- Li2TaNbO6 (R-3), +0.8% [1-100] uniaxial strain: PBE strain energy 0.387 meV/atom, applied uniaxial stress (σ > 0 for tension) 1.710 GPa
- beta-Ag2Te (P21/c), +3% biaxial strain in the (001) plane: PET-OMat-S (machine-learned potential) strain energy 8.361 meV/atom, average in-plane stress (tensile positive) 1.829 GPa
- In3GaTe4 (P3m1), -1% biaxial strain parallel to (0001): PBE+D3(BJ) strain energy 1.469 meV/atom, average in-plane stress (tensile positive) -0.680 GPa
- TiNbO4 (Cmmm), [001] axis strained by +3%, remaining dimensions unchanged: PET-OMat-S (machine-learned potential) strain energy 11.42 meV/atom, applied uniaxial stress (σ > 0 for tension) 10.08 GPa
- SnSi3O8 (Immm), -1% biaxial strain parallel to (001): rigid-ion Morse (force field) strain energy 3.944 meV/atom, average in-plane stress (tensile positive) -6.946 GPa
- Pb6S3Se2Te (P2/m), [100] axis strained by -3%, remaining dimensions unchanged: PET-OMat-S (machine-learned potential) strain energy 6.662 meV/atom, applied uniaxial stress (σ > 0 for tension) -2.465 GPa
- GeSiO4 (C2), +2% biaxial strain parallel to (010): PBE strain energy 3.267 meV/atom, average in-plane stress (tensile positive) 1.814 GPa
- Zn2SiGeP4 (Pc), +1.2% biaxial strain parallel to (010): PBEsol strain energy 3.120 meV/atom, average in-plane stress (tensile positive) 2.183 GPa
- BaNiS2 (P4/nmm), [001] axis strained by +2%, remaining dimensions unchanged: PET-MAD-S 1.6 (machine-learned potential) strain energy 2.403 meV/atom, applied uniaxial stress (σ > 0 for tension) 1.718 GPa
- La2CoO4 (I4/mmm), +2% biaxial (001) strain at constant perpendicular cell length: SevenNet-l3i5 (machine-learned potential) strain energy 8.751 meV/atom, average in-plane stress (tensile positive) 4.913 GPa
- ZnSnO3 (R32), +1% biaxial strain parallel to (0001): MACE-MPA-0 (machine-learned potential) strain energy 2.204 meV/atom, average in-plane stress (tensile positive) 2.950 GPa
- MgHfFe2Pt2 (Imm2), +1% biaxial strain parallel to (001): MACE-MPA-0 (machine-learned potential) strain energy 2.372 meV/atom, average in-plane stress (tensile positive) 2.374 GPa
- B2AsSb (P3m1), -1.6% biaxial strain parallel to (0001): PW91 strain energy 7.798 meV/atom, average in-plane stress (tensile positive) -4.806 GPa
- CrMoN2 (P-3m1), +1.5% uniaxial strain along [1-100]: PET-OMat-S (machine-learned potential) strain energy 1.904 meV/atom, applied uniaxial stress (σ > 0 for tension) 4.354 GPa
- Cu3Al (P4/mmm), -4.5% [001] uniaxial strain: PBEsol (remark: doubtful) strain energy 1.507 meV/atom
- HgZnS2 (R3m), -2.4% biaxial strain in the (11-20) plane: CHGNet 0.3.0 (machine-learned potential) strain energy 4.190 meV/atom, average in-plane stress (tensile positive) -1.184 GPa